TPSS run on hexagonal CdS (cadmium sulfide) (space group P6_3mc), (10-10) slab, t_film = 10.9 Å finished: computed smallest direct gap = 1.323 eV [expt.: bulk CdS (sphalerite, F-43m): band gap 2.42 eV (298 K)]
DFT (PBEsol) run on tetragonal Rh2CeP2 (space group P4/nmm), (100) slab, t_film = 4.1 Å finished: work function = 4.25 eV
SevenNet-l3i5+D3(BJ) (machine-learned potential) run on rhombohedral ScSbSe2Te (space group R3m) finished: elastic constant C44 = 18.25 GPa, Poisson's ratio (Hill average) = 0.322
hybrid DFT (HSE06) run on Bi2InSbTe6, neutral Bi vacancy (site 1 of 2) in a sheet, 20-atom cell finished: work function = 5.47 eV
DFT-LDA run on ZrHf2TiO8 (space group Pm) finished: energy of mixing from ZrTi3O8 and ZrHf3O8 in the Pm structure = 6.495 meV/atom
DFT (PBE) run on orthorhombic Sr2CuO3 (distrontium cuprate) (space group Immm), (100) slab, t_film = 3.6 Å finished: density of states within about 0.2 eV of the Fermi level = 0.469 states/eV per atom
DFT (r2SCAN) run on monoclinic Sc2YN3 (space group P2/m), O substituting for N (ON) (site 4 of 4), 1 in every 12 substituted finished: substitution energy = -3.01 eV
DFT (PBEsol) run on orthorhombic AuRbSe (space group Cmcm), neutral vacant Rb site (VRb), +1.5% biaxial strain in the (001) plane, 24-atom supercell (remark: doubtful: the moment doesn't fit the electron count, so bands are partly filled on this k-mesh) finished: net spin moment of the cell = 0.776 μB, largest spin moment on one atom = 0.056 μB
DFT (r2SCAN) run on ScB2 (scandium diboride), film with its surfaces parallel to the (11-20) planes, ≈8 Å thick, Sc → Y substitution at the outermost Sc sites finished: work function = 2.87 eV
PET-OMat-S (machine-learned potential) run on tetragonal CdPd5Se (space group P4/mmm), Mg substituting for Cd (MgCd), 1 in every 4 substituted finished: substitution energy = -0.91 eV
DFT (PBE) run on rhombohedral ordered ZnS0.5Se0.5 (space group R3m), (11-20) slab, t_film = 7.9 Å finished: electron affinity = 3.79 eV
SevenNet-l3i5 (machine-learned potential) run on NbC (space group F-43m), neutral C vacancy, 32-atom cell, C-rich finished: defect formation energy = 0.05 eV